First-principles data

r2SCAN predicts that the Σ79 (11 1 6)[11-2] symmetric tilt grain boundary in bcc Mo has a shortest Mo-Mo distance of 2.38 Å.
r2SCAN gives the twin boundary in MoP (WC-type, twin plane (20-21)) a shortest Mo-Mo distance of 2.99 Å, a shortest Mo-P distance of 2.35 Å and a shortest P-P distance of 2.15 Å.